Simulation summary

Q: What does the study of a molecule's splitting in DFT (r2SCAN, on a path from the gas that only a learned potential relaxed) give for a (10-10) slab of zirconium tin silicide Zr<sub>5</sub>Sn<sub>3</sub>Si (space group P6<sub>3</sub>/mcm, #193) (remark: on (10−10))?
A: The E<sub>a</sub>(H<sub>2</sub>(g) dissociative adsorption, r2SCAN) is 0 eV.

Q: What does r²SCAN give for the (001) surface of Ag5Al (space group C2/m) (remark: on the Ag side of (001), next to Ag)?
A: The E<sub>a</sub>(H<sub>2</sub>(g) dissociative adsorption, r2SCAN) is 1.048 eV, the transition-state energy E<sub>TS</sub> for dissociative adsorption of H<sub>2</sub> (r²SCAN) is 1.05 eV and the DFT-r2SCAN energy of side-by-side H<sub>2</sub> dissociation products is 0.32 eV.

Task: estimate the r²SCAN result for the AsSe<sub>2</sub>(001) surface (space group C2, #5) (remark: on (001), next to Se).
Answer: E<sub>a</sub>(H<sub>2</sub>(g) dissociative adsorption, r2SCAN) 1.284 eV, transition-state energy E<sub>TS</sub> for dissociative adsorption of H<sub>2</sub> (r²SCAN) 1.28 eV and DFT-r2SCAN energy of side-by-side H<sub>2</sub> dissociation products 0.77 eV

Task: estimate the r²SCAN result for the (010) surface of Ge4Te3Se (space group P2/c) (remark: on (010), next to Ge and Te).
Answer: E<sub>a</sub>(H<sub>2</sub>(g) dissociative adsorption, r2SCAN) 1.545 eV, DFT-r2SCAN energy of side-by-side H<sub>2</sub> dissociation products 1.21 eV and transition-state energy E<sub>TS</sub> for dissociative adsorption of H<sub>2</sub> (r²SCAN) 1.54 eV

Q: What does r²SCAN give for a (100) slab of calcium indium oxide CaIn<sub>5</sub>O<sub>8</sub> (space group P4<sub>3</sub>32, #212) (remark: on (100), next to In and O)?
A: The E<sub>a</sub>(H<sub>2</sub>(g) dissociative adsorption, r2SCAN) is 0.548 eV, the H<sub>2</sub> dissociation barrier relative to the adsorbed molecule at the r2SCAN level is 0.64 eV and the transition-state energy E<sub>TS</sub> for dissociative adsorption of H<sub>2</sub> (r²SCAN) is 0.55 eV.

Q: What does r²SCAN give for the (10-10) surface of Y3GaN2 (space group P63/mmc) (remark: on (10−10), nearest to Y)?
A: The E<sub>a</sub>(H<sub>2</sub>(g) dissociative adsorption, r2SCAN) is 0.002 eV and the transition-state energy E<sub>TS</sub> for dissociative adsorption of H<sub>2</sub> (r²SCAN) is 0.00 eV.

Q: What does r²SCAN give for the In<sub>5</sub>P<sub>3</sub>Te<sub>3</sub>(010) surface (space group Pc, #7) (remark: on (010), next to In and Te)?
A: The E<sub>a</sub>(H<sub>2</sub>(g) dissociative adsorption, r2SCAN) is 0.946 eV, the H<sub>2</sub> dissociation barrier relative to the adsorbed molecule at the r2SCAN level is 1.01 eV, the transition-state energy E<sub>TS</sub> for dissociative adsorption of H<sub>2</sub> (r²SCAN) is 0.95 eV and the DFT-r2SCAN energy of side-by-side H<sub>2</sub> dissociation products is 0.24 eV.

Task: estimate the r²SCAN result for the (001) surface of Li9BaPd3 (space group C2/m) (remark: on the second side of (001), next to Li and Pd).
Answer: E<sub>a</sub>(H<sub>2</sub>(g) dissociative adsorption, r2SCAN) 0.218 eV, DFT-r2SCAN energy of side-by-side H<sub>2</sub> dissociation products -1.11 eV and transition-state energy E<sub>TS</sub> for dissociative adsorption of H<sub>2</sub> (r²SCAN) 0.22 eV

Task: estimate the r²SCAN result for the (100) surface of V10Ge3Si3 (space group Fmm2) (remark: on (100), with the saddle 0.46 eV below the gas).
Answer: E<sub>a</sub>(H<sub>2</sub>(g) dissociative adsorption, r2SCAN) 0 eV

Task: estimate the the study of a molecule's splitting in DFT (r2SCAN, on a path from the gas that only a learned potential relaxed) result for the Zr<sub>4</sub>BN<sub>2</sub>(023) surface (space group Cmcm, #63) (remark: on (023)).
Answer: E<sub>a</sub>(H<sub>2</sub>(g) dissociative adsorption, r2SCAN) 0 eV

Q: What does r²SCAN give for a (110) slab of silver vanadium oxide Ag<sub>3</sub>VO<sub>4</sub> (space group I-42m, #121) (remark: on (110), with the saddle 0.06 eV below the gas)?
A: The E<sub>a</sub>(H<sub>2</sub>(g) dissociative adsorption, r2SCAN) is 0 eV.

Task: estimate the r²SCAN result for a (31-2) slab of zirconium nitride Zr<sub>4</sub>N<sub>5</sub> (space group C2/m, #12) (remark: on (31−2), next to N and Zr).
Answer: E<sub>a</sub>(H<sub>2</sub>(g) dissociative adsorption, r2SCAN) 0.293 eV, H<sub>2</sub> dissociation barrier relative to the adsorbed molecule at the r2SCAN level 0.43 eV, transition-state energy E<sub>TS</sub> for dissociative adsorption of H<sub>2</sub> (r²SCAN) 0.29 eV and DFT-r2SCAN energy of side-by-side H<sub>2</sub> dissociation products -0.07 eV

Q: What does r²SCAN give for a (110) slab of Ba<sub>3</sub>Ag<sub>4</sub>Au<sub>4</sub> intermetallic (space group Immm, #71) (remark: on (110), next to Au and Ba)?
A: The E<sub>a</sub>(H<sub>2</sub>(g) dissociative adsorption, r2SCAN) is 0.586 eV, the H<sub>2</sub> dissociation barrier relative to the adsorbed molecule at the r2SCAN level is 0.66 eV, the transition-state energy E<sub>TS</sub> for dissociative adsorption of H<sub>2</sub> (r²SCAN) is 0.59 eV and the DFT-r2SCAN energy of side-by-side H<sub>2</sub> dissociation products is 0.07 eV.

Task: estimate the r²SCAN result for the AgGe<sub>3</sub>Te<sub>4</sub>(10-1) surface (space group Pm, #6) (remark: on the GeTe side of (10−1), next to Ge and Te).
Answer: E<sub>a</sub>(H<sub>2</sub>(g) dissociative adsorption, r2SCAN) 1.017 eV, DFT-r2SCAN energy of side-by-side H<sub>2</sub> dissociation products 0.54 eV and transition-state energy E<sub>TS</sub> for dissociative adsorption of H<sub>2</sub> (r²SCAN) 1.02 eV

Q: What does r²SCAN give for the (0001) surface of Y4N3 (space group R-3m) (remark: on (0001), nearest to Y)?
A: The E<sub>a</sub>(H<sub>2</sub>(g) dissociative adsorption, r2SCAN) is 0.151 eV and the transition-state energy E<sub>TS</sub> for dissociative adsorption of H<sub>2</sub> (r²SCAN) is 0.15 eV.

Q: What does r²SCAN give for a (102) slab of copper zinc gallium telluride CuZn<sub>2</sub>GaTe<sub>4</sub> (space group I-42m, #121) (remark: on (102), next to Ga and Te)?
A: The E<sub>a</sub>(H<sub>2</sub>(g) dissociative adsorption, r2SCAN) is 1.08 eV, the DFT-r2SCAN energy of side-by-side H<sub>2</sub> dissociation products is 0.31 eV and the transition-state energy E<sub>TS</sub> for dissociative adsorption of H<sub>2</sub> (r²SCAN) is 1.08 eV.

Q: What does r²SCAN give for a (131) slab of manganese nitride Mn<sub>6</sub>N (space group C2/m, #12) (remark: on (131), nearest to Mn)?
A: The E<sub>a</sub>(H<sub>2</sub>(g) dissociative adsorption, r2SCAN) is 0.283 eV and the transition-state energy E<sub>TS</sub> for dissociative adsorption of H<sub>2</sub> (r²SCAN) is 0.28 eV.

Task: estimate the r²SCAN result for the (11-20) surface of Ho2In (space group P63/mmc) (remark: on (11−20), with the saddle 0.14 eV below the gas).
Answer: E<sub>a</sub>(H<sub>2</sub>(g) dissociative adsorption, r2SCAN) 0 eV

Task: estimate the the study of a molecule's splitting in DFT (r2SCAN, on a path from the gas that only a learned potential relaxed) result for a (10-10) slab of scandium iron arsenide Sc<sub>6</sub>FeAs<sub>2</sub> (space group P-62m, #189) (remark: on (10−10)).
Answer: E<sub>a</sub>(H<sub>2</sub>(g) dissociative adsorption, r2SCAN) 0 eV

Q: What does r²SCAN give for a (31-1) slab of hafnium tantalum carbide Hf<sub>2</sub>Ta<sub>2</sub>C<sub>3</sub> (space group C2/m, #12) (remark: on (31−1), with the saddle 0.16 eV below the gas)?
A: The E<sub>a</sub>(H<sub>2</sub>(g) dissociative adsorption, r2SCAN) is 0 eV.

Q: What does r²SCAN give for the alpha′-Ag<sub>3</sub>In(111) surface (remark: on (111), nearest to Ag)?
A: The E<sub>a</sub>(H<sub>2</sub>(g) dissociative adsorption, r2SCAN) is 1.38 eV and the transition-state energy E<sub>TS</sub> for dissociative adsorption of H<sub>2</sub> (r²SCAN) is 1.38 eV.

Task: estimate the r²SCAN result for the (0001) surface of Mg7Ga (space group P-6m2) (remark: on the Mg3Ga side of (0001), nearest to Ga and Mg).
Answer: E<sub>a</sub>(H<sub>2</sub>(g) dissociative adsorption, r2SCAN) 0.931 eV and transition-state energy E<sub>TS</sub> for dissociative adsorption of H<sub>2</sub> (r²SCAN) 0.93 eV

Q: What does r²SCAN give for a (101) slab of TaBe<sub>12</sub> intermetallic (space group I4/mmm, #139) (remark: on the first side of (101), with the saddle 0.80 eV below the gas)?
A: The E<sub>a</sub>(H<sub>2</sub>(g) dissociative adsorption, r2SCAN) is 0 eV.

Q: What does the study of a molecule's splitting in DFT (r2SCAN, on a path from the gas that only a learned potential relaxed) give for a (0001) slab of lanthanum aluminum nitride La<sub>9</sub>Al<sub>3</sub>N<sub>2</sub> (space group P-3m1, #164) (remark: on (0001))?
A: The E<sub>a</sub>(H<sub>2</sub>(g) dissociative adsorption, r2SCAN) is 0 eV.

Task: estimate the r²SCAN result for the (010) surface of SrRhSn4 (space group Cmcm) (remark: on (010), next to Sn and Sr).
Answer: E<sub>a</sub>(H<sub>2</sub>(g) dissociative adsorption, r2SCAN) 0.86 eV, H<sub>2</sub> dissociation barrier relative to the adsorbed molecule at the r2SCAN level 0.97 eV and transition-state energy E<sub>TS</sub> for dissociative adsorption of H<sub>2</sub> (r²SCAN) 0.86 eV

Task: estimate the r²SCAN result for the MoGeAs(20-1) surface (space group C2/m, #12) (remark: on (20−1), next to Ge).
Answer: E<sub>a</sub>(H<sub>2</sub>(g) dissociative adsorption, r2SCAN) 0.317 eV, DFT-r2SCAN energy of side-by-side H<sub>2</sub> dissociation products -0.83 eV and transition-state energy E<sub>TS</sub> for dissociative adsorption of H<sub>2</sub> (r²SCAN) 0.32 eV

Q: What does r²SCAN give for the (121) surface of YCrO3 (space group Pnma) (remark: on (121), next to Cr and O)?
A: The E<sub>a</sub>(H<sub>2</sub>(g) dissociative adsorption, r2SCAN) is 0.03 eV, the H<sub>2</sub> dissociation barrier relative to the adsorbed molecule at the r2SCAN level is 0.26 eV and the transition-state energy E<sub>TS</sub> for dissociative adsorption of H<sub>2</sub> (r²SCAN) is 0.03 eV.

Task: estimate the r²SCAN result for the (100) surface of SO2 (space group Aea2) (remark: on (100), next to O and S).
Answer: E<sub>a</sub>(H<sub>2</sub>(g) dissociative adsorption, r2SCAN) 1.088 eV, DFT-r2SCAN energy of side-by-side H<sub>2</sub> dissociation products -0.30 eV and transition-state energy E<sub>TS</sub> for dissociative adsorption of H<sub>2</sub> (r²SCAN) 1.09 eV

Q: What does r²SCAN give for the Ti<sub>3</sub>C<sub>2</sub>P(11-20) surface (space group P6<sub>3</sub>/mmc, #194) (remark: on (11−20), with the saddle 0.29 eV below the gas)?
A: The E<sub>a</sub>(H<sub>2</sub>(g) dissociative adsorption, r2SCAN) is 0 eV.

Task: estimate the r²SCAN result for a (001) slab of silver mercury gallium telluride AgHg<sub>2</sub>GaTe<sub>4</sub> (space group I-42m, #121) (remark: on (001), next to Hg and Te).
Answer: E<sub>a</sub>(H<sub>2</sub>(g) dissociative adsorption, r2SCAN) 1.54 eV, DFT-r2SCAN energy of side-by-side H<sub>2</sub> dissociation products 0.91 eV and transition-state energy E<sub>TS</sub> for dissociative adsorption of H<sub>2</sub> (r²SCAN) 1.54 eV

Q: What does r²SCAN give for the Cu<sub>2</sub>HgSnSe<sub>3</sub>S(001) surface (space group Cm, #8) (remark: on the second side of (001), next to Cu and S)?
A: The E<sub>a</sub>(H<sub>2</sub>(g) dissociative adsorption, r2SCAN) is 1.519 eV, the DFT-r2SCAN energy of side-by-side H<sub>2</sub> dissociation products is 1.42 eV and the transition-state energy E<sub>TS</sub> for dissociative adsorption of H<sub>2</sub> (r²SCAN) is 1.52 eV.

Task: estimate the r²SCAN result for a (0001) slab of zirconium aluminum carbide Zr<sub>3</sub>Al<sub>3</sub>C<sub>5</sub> (space group P6<sub>3</sub>/mmc, #194) (remark: on the Al side of (0001), nearest to Al).
Answer: E<sub>a</sub>(H<sub>2</sub>(g) dissociative adsorption, r2SCAN) 0.3 eV and transition-state energy E<sub>TS</sub> for dissociative adsorption of H<sub>2</sub> (r²SCAN) 0.30 eV